Crystal  Space group  Case  Method  Sb Mössbauer isomer shift with respect to InSb [mm/s]  Nuclear quadrupole coupling constant of antimony [mm/s]  Electric field gradient Vzz at Sb [×10²¹ V/m²]  EFG asymmetry parameter η at the Sb site
Ca₅Ge₂Sb₂  Cmce  121Sb Mössbauer resonance  r2SCAN+rVV10  1.22  1.08  -2.47  0.56